Simulation summary

high tridymite (silicon(IV) oxide), +1.5% shear, axes [112̄0] and [0001] / B1WC / calculated VBM–CBM gap: 7.21 eV; vs experiment: unstrained SiO2 (quartz, P3121): band gap = 9.0 eV (approximate)
LiSmPd2P2 (P-3m1), -2.4% uniaxial strain along [1-100] / BEEF-vdW / calculated VBM–CBM gap: 0.00 eV
Cu₆AlGe (P4/mmm, #123), at the lattice parameters of Cu₆InGe / HISS / calculated VBM–CBM gap: 0.00 eV
ullmannite-type IrBiSe, ε_[111] = -0.8%, uniaxial / DD-r2SCANH / calculated VBM–CBM gap: 0.99 eV
Lu2GeSe (R-3m), on the lattice of Lu2SiSe / HSE06 hybrid DFT / calculated VBM–CBM gap: 0.00 eV
CuCdHgGaS₄ (I4̄, #82), at the lattice parameters of CuCdHgGaSe₄ / mBJ / calculated VBM–CBM gap: 0.35 eV
Co₂PdGeSi₂ (P4/mmm, #123), external pressure of 3 GPa / r2SCAN meta-GGA / calculated VBM–CBM gap: 0.00 eV
RbFeGaF₆ (P312, #149), +2.4% shear, axes [0001] and [11̄00] / HSE06 hybrid DFT (remark: doubtful: the cells may differ in a second way, such as a distortion that only some of them made, so their differences needn't come from the stated change) / calculated VBM–CBM gap: 3.56 eV
IrPO₂F₆ (Cmmm, #65) / HSE06+D3 / calculated VBM–CBM gap: 2.14 eV
AcCuTeO₆ (P312, #149) / HSE06 hybrid DFT / calculated VBM–CBM gap: 2.52 eV
Hf3Te2 (I4/mmm), +2.4% biaxial strain in the (001) plane / HSE12 / calculated VBM–CBM gap: 0.00 eV
NbW₃Se₆Te₂ (P6̄m2, #187), uniaxial strain ∥ [11̄00]: +1.6%, transverse dimensions constant / HSE06+D3(BJ) / calculated VBM–CBM gap: 0.00 eV